Computed values

[transition-state theory on optB88-vdW//r²SCAN+rVV10] bare W(110), reaction HfCl4 → HfCl3* + Cl* at a full inhibitor layer of phenol (bound by phenol → C6H5O* + ½ H2; 2.7 per nm²), less one molecule per cell,, 1.48 nm² cell, gas at 10 Pa (remark: not checked against measurements; the product can fall back, so it assumes a further step that takes 1 s; with estimated vibrations): log10(net TOF / s⁻¹) at 150 °C, without competing reactions = -6.7, log10(net TOF / s⁻¹) at 250 °C, without competing reactions = -5.4, log10(net TOF / s⁻¹) at 350 °C, without competing reactions = -4.4
[transition-state theory on HSE06-D3(BJ)//r²SCAN+rVV10] methylated a-SiO2 slab modeling SiOCH, bearing 2.8 Si-CH3 groups and 1.4 OH groups per nm², reaction O-H* + Co(iPr-amd)2 → O-Co(iPr-amd)* + HiPr-amd (Co(iPr-amd)2 = bis(N,N'-diisopropylacetamidinato)cobalt) at a full inhibitor layer of (dimethylamino)trimethylsilane (bound by SiMe3(NMe2) + H* → SiC3H9* + C2H7N; 0.7 per nm²), 1.45 nm² periodic slab, gas held at 10 Pa (remark: not checked against measurements; from a constrained structure, not a true saddle; one patch of a glass that a learned potential made; the slab may have a lower form; with estimated vibrations): Arrhenius activation energy referenced to the adsorbed state at 250 °C = 0.39 eV, lg(k/s⁻¹) for the reaction starting from the adsorbed state, 250 °C = 7.7, log10 of the fraction of impinging molecules that react at 250 °C = -6.0
[r²SCAN+rVV10] TiN(111), with a full layer of O in the places of the next N, and H on one O in three, reaction O-H* + Zr(NMe2)4 → O-Zr(NMe2)3* + HNMe2 (with further changes of bonds; Zr(NMe2)4 = tetrakis(dimethylamido)zirconium), 0.93 nm² cell (remark: not checked against measurements; other bonds change too): ΔE, separated reactants → separated products = -3.29 eV
[rev-vdW-DF2//r²SCAN+rVV10] a-HfO2 with a surface OH coverage of 6.7 per nm², tetrakis(dimethylamido)hafnium adsorbed on a full inhibitor layer of (dimethylamino)dimethyl(3,3,3-trifluoropropyl)silane (bound by SiMe2(C2H4CF3)(NMe2) + H* → SiC5H10F3* + C2H7N; 1.7 per nm²), 1.19 nm² surface unit cell (remark: not checked against measurements; one patch of a glass that a learned potential made): adsorption energy of the intact molecule, negative when bound = -0.65 eV